Calculations on Sr2HfNbO6 (I4/m) with DFT (PBE) yield an E$_{form}$ of -3.10 eV per atom.
Calculations on tetragonal BaSrRu$_{2}$O$_{6}$ (P4/mmm) with DFT-LDA (remark: doubtful: it includes the strain energy of another functional's geometry) yield an E$_{form}$ of -2.16 eV per atom.
Calculations on tetragonal HfTi$_{3}$S$_{8}$ (P-4m2) with LAK (remark: doubtful: it includes the strain energy of another functional's geometry) yield an E$_{form}$ of -1.20 eV per atom.
Calculations on Cs2YAuCl6 (Fm-3m) with SevenNet-0 (machine-learned potential) yield an E$_{form}$ of -1.81 eV per atom.
With PBE+U, we obtain for orthorhombic FeCrGaO$_{4}$ (Imma) an E$_{form}$ of -2.12 eV per atom.
With rev-vdW-DF2, we obtain for orthorhombic InB$_{2}$As$_{3}$ (Fmm2) an E$_{form}$ of 0.47 eV per atom.
With PBE+D3(BJ), we obtain for a sheet of WMo$_{3}$SeTe$_{7}$ an E$_{form}$ of -0.17 eV per atom.
Calculations on monoclinic Hf$_{4}$Se$_{3}$S$_{5}$ (Cm) (Cm order with 50% unlike pairs) with PET-OMAD-S (machine-learned potential) (remark: doubtful: it includes the strain energy of another functional's geometry) yield an E$_{form}$ of -1.50 eV per atom.
With DFT (PBE), we obtain for FePbGeTaO6 (F-43m, cubic) an E$_{form}$ of -1.54 eV per atom.
Calculations on Mn4ZnO8 (C2/m) with DFT (PBE) yield an E$_{form}$ of -1.59 eV per atom.
With DFT (PBEsol), we obtain for orthorhombic Pb$_{3}$HfZr$_{2}$O$_{9}$ (Cmmm) an E$_{form}$ of -2.56 eV per atom.
With r2SCAN meta-GGA, we obtain for MgAl2ZrO6 (Imm2) (remark: doubtful: it includes the strain energy of another functional's geometry) an E$_{form}$ of -3.32 eV per atom.
Calculations on monoclinic Mn$_{2}$SiMoO$_{7}$ (Cm) with DFT (PBEsol) yield an E$_{form}$ of -2.03 eV per atom.
With AM05, we obtain for orthorhombic Pb$_{2}$SnTiSe$_{6}$ (Pmm2) (remark: doubtful: it includes the strain energy of another functional's geometry) an E$_{form}$ of -0.47 eV per atom.
With DFT (PBEsol), we obtain for monoclinic Hf$_{2}$Ta$_{3}$WC$_{6}$ (C2) (remark: doubtful: it includes the strain energy of another functional's geometry) an E$_{form}$ of -0.73 eV per atom.
Calculations on monoclinic MoReTe$_{4}$ (Cm) with r²SCAN+rVV10 (remark: doubtful: it includes the strain energy of another functional's geometry) yield an E$_{form}$ of -0.08 eV per atom.